Calculated properties

## a-InGaZnO4 containing one V_O (cooling rate = 3 K/ps), 168-atom sample no. 7, Fermi level at the conduction band minimum, against ½O2
r2SCAN meta-GGA results
remark: a learned potential made the glass; not checked against measurements
formation energy at the most stable site (charge +2): 2.51 eV
formation energy at the most stable site (charge 0): 2.57 eV